First-principles data

Calculations on the point defect S_{Se} in BiCuSeO (No. 129) (1 out of 8) with r2SCAN yield a calculated widest gap near the Fermi level of 0.585 eV and a calculated gap between filled and empty levels of 0.585 eV. When undoped BiCuSeO (ZrCuSiAs type, P4/nmm) is measured, the band gap is 0.8 eV.

With r2SCAN+D3(BJ), we obtain for Si substituting for Ga (next to 1 In, 2 S and 1 Se) in In2Ga4Se3S3 (Cm) (12.5% Si) a calculated widest gap near the Fermi level of 1.011 eV and a calculated gap between filled and empty levels of 0.000 eV.

Calculations on rhombohedral perovskite KNbO3 with HSE06@PBE yield a calculated widest gap near the Fermi level of 4.026 eV and a calculated gap between filled and empty levels of 4.026 eV.

With r2SCANh, we obtain for Sc2GaAlO6 (Cm) a calculated widest gap near the Fermi level of 4.374 eV and a calculated gap between filled and empty levels of 4.374 eV.

With TPSS, we obtain for the neutral point defect H_{i} in calcite-type GaBO3 (supercell size: 40 atoms) a calculated widest gap near the Fermi level of 4.319 eV and a calculated gap between filled and empty levels of 0.000 eV.

With r2SCAN, we obtain for the neutral point defect Vac_{Te} (site 3 of 3) in ordered In2Te2.5S0.5 (No. 8) (supercell size: 30 atoms) a calculated widest gap near the Fermi level of 1.161 eV and a calculated gap between filled and empty levels of 1.161 eV.

Calculations on the point defect N_{O} (site 2 of 3) in GeSi2O6 (No. 5) (N doping level: 16.7%) with HSE06@PBE yield a calculated widest gap near the Fermi level of 2.815 eV, a calculated gap between filled and empty levels of 2.773 eV, a net spin moment of the cell of 1 μB and a largest spin moment on one atom of 0.296 μB.

Calculations on Mg2C2O3S3 (No. 5) with PBE0@PBE yield a calculated widest gap near the Fermi level of 4.673 eV and a calculated gap between filled and empty levels of 4.673 eV.